Computed values

Formula  Space group  Case  measured  Theory  Remark  Electron work function [eV]
Hf₂Ni(101)  I4/mcm, #140  10.0 Å slab  -  DFT (PBEsol)  -  3.74
Hf₂CSi(112̄0)  P6₃/mmc, #194  6.5 Å slab  -  hybrid DFT (HSE06)  -  3.26
SbVO₄(001)  P2₁/c, #14  7.7 Å slab  -  WC  not the ground state  4.95
hcp Ag(101̄1)  P6₃/mmc, #194  10.9 Å slab  Ag (fcc, Fm-3m): work function = 4.3 eV  BLYP  -  3.92